DFT results

At the hybrid DFT (HSE06) level, TlGa2AlAs4 (I-4) shows a computed smallest direct band-gap energy Eg,dir of 0.88 eV, a computed electronic band gap Eg with SOC included of 0.75 eV, a density of 5.68 g/cm³ and a formation energy ΔEcp relative to the most competing phases of 35 meV atom⁻¹.
According to hybrid DFT (HSE06), CsCuSe₄Y₂ (Cmcm, no. 63) has a computed smallest direct band-gap energy Eg,dir of 1.97 eV, a computed electronic band gap Eg with SOC included of 1.78 eV, a density of 5.22 g/cm³ and a formation energy ΔEcp relative to the most competing phases of 10 meV atom⁻¹.
According to hybrid DFT (HSE06), O₁₂Te₁₀Th₁₁ (I4/mmm, no. 139) has a computed smallest direct band-gap energy Eg,dir of 0.93 eV.
According to hybrid DFT (HSE06), MgGa3GeN5 (Cmc21) has a computed smallest direct band-gap energy Eg,dir of 2.75 eV and a computed electronic band gap Eg with SOC included of 2.75 eV.
At the hybrid DFT (HSE06) level, BeGe2O5 (Pnnm) shows a computed smallest direct band-gap energy Eg,dir of 5.10 eV.
At the hybrid DFT (HSE06) level, Hf₂O₅SeZr (P2₁/c, no. 14) shows a computed smallest direct band-gap energy Eg,dir of 2.51 eV.
According to hybrid DFT (HSE06), GaNb₄Se₈ (R3m, no. 160) has a computed smallest direct band-gap energy Eg,dir of 0.90 eV.
According to hybrid DFT (HSE06), Ag₂CsI₃ (Pnma, no. 62) has a computed smallest direct band-gap energy Eg,dir of 3.36 eV.